First-principles data

Compound & Symmetry & Case & Method & Work function [eV] & observed \\
\hline
Mn2Pd4AlSn & #166 & (01-18)-oriented surface & DFT-r2SCAN & 4.5 & - \\
YNi4Cu8 & #139 & (112)-oriented surface, spin polarization neglected & DFT-r2SCAN & 4.3 & - \\
ThCr2Si2C & #123 & (102)-oriented surface & DFT-PBEsol & 4.0 & - \\
tetragonal Fe2B & I4/mcm & (103) surface & DFT-r2SCAN & 4.4 & Fe2B (I4/mcm): work function 3.3 eV \\
C15 ScFe2 & - & (210)-oriented surface & DFT-r2SCAN & 3.6 & - \\
Sr2CaSi2N2 & P21/m & (110) surface & DFT-r2SCAN & 2.1 & - \\
hexagonal Laves phase MgCo2 & - & (10-10)-oriented surface & DFT-r2SCAN & 3.8 & - \\
LaRhIn5 & #123 & (102)-oriented surface & DFT-r2SCAN & 3.9 & - \\
VB3 & #12 & (111)-oriented surface & DFT-r2SCAN & 4.9 & - \\
MnCu4In & #186 & (10-10)-oriented surface & DFT-r2SCAN & 4.4 & - \\
Gd2Ru3Al & #194 & (10-11)-oriented surface & DFT-r2SCAN & 3.0 & - \\
B2 zirconium cobalt & #221 & (211)-oriented surface & DFT-r2SCAN & 3.6 & - \\
ZrOsSi & #62 & (100)-oriented surface & DFT-r2SCAN & 3.1 & - \\
ZrMn4Si2 & P42/mnm & (201) surface & DFT-r2SCAN & 4.2 & - \\
Zr5Si3 & #140 & (211)-oriented surface & DFT-r2SCAN & 3.1 & - \\
BiSc3Te2 & #71 & (010)-oriented surface & DFT-r2SCAN & 3.4 & - \\